Calculated properties

Q: What does ωB97X-D3(BJ) give for gaseous RuF(NH2) (name: amidofluororuthenium)?
A: The Ru-F distance is 1.904 Å, the Ru-N distance is 1.941 Å and the F-Ru-N angle is 180 degrees.

Task: estimate the ωB97X-D3(BJ) result for the vapor-phase ligand metathesis of RuF5 with AlCl3 giving RuClF4 and AlCl2F.
Answer: Ru-F distance (reacting bond in the first reactant) 1.83 Å, Ru-F Mayer bond order (reacting bond in the first reactant) 0.89, Hirshfeld charge on the Ru in the first reactant 1.02 e, Al-Cl distance (reacting bond in the second reactant) 2.07 Å, Al-Cl Mayer bond order (reacting bond in the second reactant) 1.27 and Hirshfeld charge on the Al in the second reactant 0.54 e